amorphous indium-gallium oxide (2:1 In:Ga), O atom (bonded to 3 In and 1 Ga; 2.96 Å from the defect) at an O vacancy (charge 0; the missing O was bonded to 2 In and 1 Ga; nearest metals In at 1.7 Å, Ga at 1.9 Å, In at 2.4 Å, In at 3.4 Å and In at 3.4 Å) / r²SCAN (remark: such values missed their lab check; a learned potential made the glass; it may ionize in a larger cell) / ¹⁷O quadrupole coupling C_Q (eQV_zz/h): 2.33 MHz / quadrupolar asymmetry parameter ηQ: 0.33
amorphous gallium-zinc oxide (5:1 Ga:Zn), O atom (bonded to 3 Ga; 3.94 Å from the defect) at an O vacancy holding two H (charge 0; as two H on metals; the missing O was bonded to 3 Ga; nearest metals Ga at 1.7 Å, Ga at 1.9 Å, Ga at 2.0 Å, Ga at 3.2 Å and Zn at 3.2 Å) / HSE06 on r2SCAN geometries (remark: such values missed their lab check; a learned potential made the glass; includes a lasting rearrangement of the glass) / ¹⁷O quadrupole coupling C_Q (eQV_zz/h): 4.91 MHz
amorphous In-Ga-Zn oxide (In:Ga:Zn = 2:3:1), O atom (bonded to 4 In; 2.98 Å from the defect) at an O vacancy with one H 2.5 Å away (charge -1; as H on metal; the missing O was bonded to 2 In, 1 Ga and 1 Zn; the metals nearest to the vacant site are In at 1.6 Å, Ga at 1.7 Å, Zn at 2.3 Å, In at 2.6 Å and In at 3.5 Å) / LAK on r2SCAN geometries (remark: such values missed their lab check; a learned potential made the glass; metals trap two of the electrons, and in HSE06 such forms are almost never as stable as charge +1) / ¹⁷O quadrupole coupling C_Q (eQV_zz/h): -2.06 MHz
amorphous indium-zinc oxide (2:1 In:Zn), O atom (bonded to 3 In and 1 Zn at 1.98 to 2.19 Å), defect-free, quenched sample 6 / r2SCAN with semicore states (remark: such values missed their lab check; a learned potential made the glass) / ¹⁷O quadrupole coupling C_Q (eQV_zz/h): 3.58 MHz
amorphous InGaZnO4 (cooled at 3 K/ps), O atom (bonded to 1 In, 1 Ga and 1 Zn at 1.83 to 2.15 Å) (the lower in coupling of 2 such), defect-free, quenched sample 6 / LAK on r2SCAN geometries (remark: such values missed their lab check; a learned potential made the glass) / ¹⁷O quadrupole coupling C_Q (eQV_zz/h): 4.09 MHz
amorphous oxide with a metal composition of In:Ga:Zn = 3:2:1, O atom (bonded to 3 In at 2.04 to 2.10 Å), defect-free, quenched sample 3 / LAK on r2SCAN geometries (remark: such values missed their lab check; a learned potential made the glass) / ¹⁷O quadrupole coupling C_Q (eQV_zz/h): 5.04 MHz
amorphous indium-gallium oxide (1:2 In:Ga), O atom (bonded to 1 In and 2 Ga at 1.82 to 2.12 Å) (the lower in coupling of 2 such), defect-free, quenched sample 6 / r2SCAN with semicore states (remark: such values missed their lab check; a learned potential made the glass) / ¹⁷O quadrupole coupling C_Q (eQV_zz/h): 5.05 MHz
amorphous Ga-Zn oxide (Ga:Zn = 1:5), O atom (bonded to 4 Zn; 3.89 Å from the defect) at interstitial H (charge -1; as a hydroxyl; nearest metals Ga at 2.4 Å, Zn at 2.6 Å, Zn at 2.7 Å, Zn at 2.8 Å and Zn at 2.8 Å) / HSE06 on r2SCAN geometries (remark: such values missed their lab check; a learned potential made the glass; metals trap two of the electrons, and in HSE06 such forms are almost never as stable as charge +1; includes a lasting rearrangement of the glass) / ¹⁷O quadrupole coupling C_Q (eQV_zz/h): -2.34 MHz